Within PET-OMAD-S (machine-learned potential), LaAuAs (P3m1, trigonal) is found to have a Hill-averaged shear modulus GH of 31.12 GPa, a Hill Young's modulus EH of 83.23 GPa, a c11 of 149.4 GPa, a c12 of 75.39 GPa, a c13 of 70.31 GPa and a c33 of 82.93 GPa. Cu5Au3In (Imm2) was studied in PET-MAD-S 1.6 (machine-learned potential), where its Hill-averaged shear modulus GH equals 31.99 GPa, its Hill Young's modulus EH equals 88.23 GPa, its Γ-point frequency of the computational cell's topmost phonon branch equals 178.2 1/cm, its alloy formation enthalpy from the I4/mmm parent compounds Cu8In and Au8In equals -18.96 meV atom⁻¹, its Poisson's ratio from the Hill-averaged bulk and shear moduli equals 0.379 and its vL (polycrystal) equals 3.572 km/s. Au3Ag2 (I4/mmm, tetragonal) was studied in PET-OMat-S (machine-learned potential), where its Hill-averaged shear modulus GH equals 20.06 GPa, its Hill Young's modulus EH equals 56.86 GPa, its c11 equals 147.8 GPa, its c12 equals 85.54 GPa, its c13 equals 107.4 GPa and its c33 equals 132.0 GPa. BaPt3 (R-3m, rhombohedral) was studied in PET-OMat-S (machine-learned potential), where its Hill-averaged shear modulus GH equals 24.45 GPa, its Hill Young's modulus EH equals 65.93 GPa, its c11 equals 216.2 GPa, its c12 equals 88.56 GPa, its c13 equals -1.60 GPa and its c33 equals 115.1 GPa. MnGa2O4 (C2/m, monoclinic) was studied in DFT-PBEsol (remark: not the ground state), where its Hill-averaged shear modulus GH equals 48.42 GPa, its Hill Young's modulus EH equals 131.8 GPa, its maximum local spin moment equals 4.253 μ_B, its Poisson's ratio from the Hill-averaged bulk and shear moduli equals 0.361, its vL (polycrystal) equals 6.242 km/s and its transverse elastic wave velocity in the polycrystal equals 2.910 km/s. Experimentally, MnGa2O4 (cubic, Fd-3m) has an ordered moment of 3.6 μB (for Mn, 4.2 K). Ru2TaNbC3 (P-1, triclinic) was studied in PET-OMat-S (machine-learned potential), where its Hill-averaged shear modulus GH equals 106.3 GPa, its Hill Young's modulus EH equals 268.0 GPa, its Γ-point frequency of the computational cell's topmost phonon branch equals 713.5 1/cm, its alloy formation enthalpy from the C2/m parent compounds Ru2Ta2C3 and Ru2Nb2C3 equals 0.346 meV atom⁻¹, its Poisson's ratio from the Hill-averaged bulk and shear moduli equals 0.260 and its vL (polycrystal) equals 5.714 km/s. Ta5Mo2 (I4/mmm, tetragonal) was studied in EAM (force field), where its Hill-averaged shear modulus GH equals 76.42 GPa, its Hill Young's modulus EH equals 203.9 GPa, its c11 equals 277.4 GPa, its c12 equals 167.4 GPa, its c13 equals 166.6 GPa and its c33 equals 291.3 GPa. Within PET-OMat-S (machine-learned potential), CsRb3Cd2Pb2 (Pm, monoclinic) is found to have a Hill-averaged shear modulus GH of 4.76 GPa, a Hill Young's modulus EH of 12.22 GPa, a Γ-point frequency of the computational cell's topmost phonon branch of 145.6 1/cm, an alloy formation enthalpy from the Cmcm parent compounds Cs2CdPb and Rb2CdPb of 2.018 meV atom⁻¹, a Poisson's ratio from the Hill-averaged bulk and shear moduli of 0.285 and a vL (polycrystal) of 1.856 km/s. MgZn2S2Se (Imm2, orthorhombic) was studied in PET-OMat-S (machine-learned potential), where its Hill-averaged shear modulus GH equals 25.23 GPa, its Hill Young's modulus EH equals 66.29 GPa, its Poisson's ratio from the Hill-averaged bulk and shear moduli equals 0.314, its vL (polycrystal) equals 5.012 km/s, its transverse elastic wave velocity in the polycrystal equals 2.610 km/s and its elastic-constant Debye temperature TD equals 309.0 K. Mg2BrI3 (Pm) was studied in PET-MAD-S 1.6+D3(BJ) (machine-learned potential), where its Hill-averaged shear modulus GH equals 11.02 GPa, its Hill Young's modulus EH equals 27.23 GPa and its Poisson's ratio from the Hill-averaged bulk and shear moduli equals 0.235. Within EAM (force field), Fe3Ni7 (C2/m, monoclinic) is found to have a Hill-averaged shear modulus GH of 147.9 GPa, a Hill Young's modulus EH of 377.5 GPa, a Poisson's ratio from the Hill-averaged bulk and shear moduli of 0.276, a vL (polycrystal) of 7.196 km/s, a transverse elastic wave velocity in the polycrystal of 4.005 km/s and an elastic-constant Debye temperature TD of 608.1 K. Within EAM (force field), Fe3PtNi2 (Cmmm, orthorhombic) is found to have a Hill-averaged shear modulus GH of 45.26 GPa, a Hill Young's modulus EH of 124.0 GPa, a Poisson's ratio from the Hill-averaged bulk and shear moduli of 0.370, a vL (polycrystal) of 4.370 km/s, a transverse elastic wave velocity in the polycrystal of 1.983 km/s and an elastic-constant Debye temperature TD of 294.5 K. Within EAM (force field), WPt8 (I4/mmm, tetragonal) is found to have a Hill-averaged shear modulus GH of 49.84 GPa, a Hill Young's modulus EH of 140.1 GPa, a c11 of 331.1 GPa, a c12 of 189.5 GPa, a c13 of 223.2 GPa and a c33 of 286.4 GPa. Sc6GaN7 (I4/mmm, tetragonal) was studied in PET-OMat-S (machine-learned potential), where its Hill-averaged shear modulus GH equals 142.4 GPa, its Hill Young's modulus EH equals 343.4 GPa, its c11 equals 395.4 GPa, its c12 equals 66.70 GPa, its c13 equals 118.1 GPa and its c33 equals 356.3 GPa. Ca3AuIn3SiGe (P-6, hexagonal) was studied in PET-MAD-S 1.6 (machine-learned potential), where its Hill-averaged shear modulus GH equals 38.71 GPa, its Hill Young's modulus EH equals 94.38 GPa, its Γ-point frequency of the computational cell's topmost phonon branch equals 248.7 1/cm, its alloy formation enthalpy from the P-62m parent compounds Ca3AuIn3Ge2 and Ca3AuIn3Si2 equals -0.333 meV atom⁻¹, its Poisson's ratio from the Hill-averaged bulk and shear moduli equals 0.219 and its vL (polycrystal) equals 4.220 km/s. Within DFT-PBEsol, PbSn4SeTe4 (I4/mmm, tetragonal) is found to have a Hill-averaged shear modulus GH of 27.75 GPa, a Hill Young's modulus EH of 69.83 GPa, a c11 of 83.63 GPa, a c12 of 56.00 GPa, a c13 of 5.36 GPa and a c33 of 132.3 GPa.